First-principles data

r2SCAN meta-GGA gives hexagonal Zr₃Co₂PtAl₃ intermetallic in P-62m, hexagonal a largest local spin moment inside an integration sphere of 1.13 μB, a mean spin splitting ⟨ΔE_s⟩ of the filled bands (topmost 1 eV) of 0.014 eV, an avg. spin splitting (CBM to CBM + 1 eV) of 0.007 eV, a maximum current spin polarization of 0.0 % and a relative energy of the lowest-lying non-altermagnetic spin structure (lowest altermagnet taken as zero) of 18 meV per magnetic atom.